r2SCAN+rVV10 gives an isolated Mo adatom on Mo(110) biaxially stretched by 3% a shortest distance to an Mo atom at the transition state of the lowest-barrier hop of 2.33 Å, an adatom height at the transition state of the easiest hop, relative to the clean surface's outermost atom of 1.80 Å, a net Bader charge at the saddle point of the lowest-energy hopping path of -0.09 e and an unsigned Hirshfeld spin moment of the adatom in the transition state for the easiest hop of 0.00 Bohr magnetons.